{"formula": "rhombohedral LaRbS₂(112̄0) surface", "sg": "R3̄m", "case": "8.5 Å film", "xc": "optB88-vdW", "surface energy [J/m2]": 0.77}